Calculated properties

At the HSE06 level, an Al vacancy near the pseudomorphic Al0.25Ga0.75N/GaN(0001) interface (6.1 Å into the Al0.25Ga0.75N from interface 2, the N-face (000-1) of GaN against Al0.25Ga0.75N, site bonded to 4 N) (remark: one site in one model; the defect moves or rebonds away from this site; this method missed its lab check) shows a Fermi-contact term A_iso for N-14, atom of highest spin density, q = +4 of 33.4 MHz.